DFT results

Ga2S3SeTl2 (R3m) by MACE-MPA-0 (machine-learned potential) (remark: doubtful: it includes the strain energy of another functional's geometry) → E_form -0.32 eV/atom
C5H7F2N5 (Pnma) by rVV10 → E_form -0.45 eV/atom
Rh12SbV3 (Im-3m) by PET-MAD-S 1.6 (machine-learned potential) → E_form -0.37 eV/atom
Mg4MnSTe4 (I-4) by AM05 (remark: doubtful: it includes the strain energy of another functional's geometry) → E_form -0.72 eV/atom
MnNi3 (I4/mmm) by HSE06 (remark: doubtful: it includes the strain energy of another functional's geometry) → E_form -0.17 eV/atom
BrO4Y3 (P4/mmm) by HSE06 → E_form -3.43 eV/atom
MnFe3PtCo (Pmm2) by HSE06 (remark: doubtful: it includes the strain energy of another functional's geometry) → E_form 0.04 eV/atom
Cd4Pt (Ccce) by SevenNet-l3i5 (machine-learned potential) (remark: doubtful) → E_form -0.09 eV/atom
CdSbP (R3m) by PBEsol → E_form 0.14 eV/atom
Co2Pb3 (P-3m1) by RPA@PBEsol (remark: doubtful: it includes the strain energy of another functional's geometry) → E_form 0.41 eV/atom
AgC2CuN2O2 (P-1), 0% unlike-species pairs, P-1 ordering by r2SCAN+D3(BJ) → E_form 0.38 eV/atom
As3Fr2 (Fmmm) by PBEsol → E_form -0.37 eV/atom
In6OS2Se6 (Imm2) by PBEsol → E_form -0.56 eV/atom
Al4NbNi3Ru2 (P4mm) by LDA (remark: doubtful: it includes the strain energy of another functional's geometry) → E_form -0.57 eV/atom
Mo5Ni2 (C2/m) by r2SCAN → E_form 0.23 eV/atom
Mo3Ta2V2 (C2/m) by HSE06 (remark: doubtful: it includes the strain energy of another functional's geometry) → E_form -0.13 eV/atom